First-principles data

| crystal | space group | case | functional | remark | formation enthalpy [eV/atom] |
|---|---|---|---|---|---|
| CrFeB4 | No. 191 | - | HSE06 | doubtful: it relaxed to a cell whose proportions differ from the given one's by over 8% | -0.15 |
| Hg2Cd3S4Te | No. 160 | - | HSE06 | doubtful: it includes the strain energy of another functional's geometry | -0.51 |
| MgBeZn2Te4 | No. 156 | - | PBEsol | - | -0.44 |
| WNbTe4 | No. 35 | - | rMS-RPBEl | doubtful: it includes the strain energy of another functional's geometry | -0.25 |
| C18H4Br4N4S4 | No. 2 | - | r²SCAN+D4+SOC | doubtful: it includes the strain energy of another functional's geometry | 0.08 |
| AlInS2 | R-3m | - | r2SCAN | - | -0.87 |
| LaFBr2 | No. 160 | - | rev-vdW-DF2 | - | -3.00 |
| AgAuCu2In8 | I4/mmm | - | HSE06 | - | -0.10 |
| Li2TiBr6 | No. 162 | - | HSE06+D3(BJ) | doubtful: it includes the strain energy of another functional's geometry | -1.67 |
| PtCu6Ga | No. 187 | - | r²SCAN-L | doubtful: it includes the strain energy of another functional's geometry | -0.11 |
| TiMnCo4Sn2 | No. 129 | - | SevenNet-0 (machine-learned potential) | - | -0.25 |
| Nb2CoIrSi2 | P-4m2 | - | HSE06 | - | -0.73 |
| Rb2K2CdBi2 | No. 166 | - | SevenNet-l3i5 (machine-learned potential) | - | -0.39 |
| Pb2Zn2S3Se | No. 160 | - | MACE-MPA-0+D3(BJ) (machine-learned potential) | - | -0.55 |
| Hf3SnSe8 | No. 166 | - | HSE06+D3(BJ) | doubtful: it includes the strain energy of another functional's geometry | -1.20 |
| SrPtGe2 | No. 166 | - | HSE06 | doubtful: it includes the strain energy of another functional's geometry | -0.76 |
| MgPt2Al | No. 123 | - | LDA | doubtful: it includes the strain energy of another functional's geometry | -0.96 |
| Pd2Ni12CuAg | No. 65 | - | r2SCAN | - | 0.09 |
| Zr2Ta2Se7Te | No. 6 | - | r²SCAN+D3(BJ) | - | -1.13 |
| ZrMo6P4 | No. 187 | - | r2SCAN | - | -0.61 |
| BaGd2Se3 | P-3m1 | - | HSE06 | not the ground state; doubtful: it includes the strain energy of another functional's geometry | -2.03 |
| Sn3S2Se4 | No. 164 | ordered, space group P-3m1, 17% unlike pairs | r²SCAN+D3(BJ) | - | -0.48 |
| Mg2Cd3S3Se2 | No. 44 | - | PBEsol | - | -0.89 |
| Sc4Ag4Te7Se | R3m | - | LDA | doubtful: it includes the strain energy of another functional's geometry | -0.70 |
| ZrMo2Si3C6 | No. 156 | - | HSE06 | doubtful: it includes the strain energy of another functional's geometry | 0.11 |
| ScGaN2 | No. 8 | - | LAK | - | -1.09 |
| V2Fe2PtNi3 | No. 107 | - | PBEsol | - | -0.20 |
| Y5Ti3N8 | No. 139 | ordered, space group C2/m, 58% unlike pairs | PBEsol | - | -1.68 |
| HfZrCN | P4mm | - | optB86b-vdW | - | -1.55 |
| SrSiVBiO8 | P3 | - | r2SCAN | - | -2.14 |
| titanium digermanide | No. 139 | - | HSE06 | doubtful: it includes the strain energy of another functional's geometry | -0.22 |
| Pd4Ni4Pt | I4/mmm | - | HSE06 | doubtful: it includes the strain energy of another functional's geometry | -0.19 |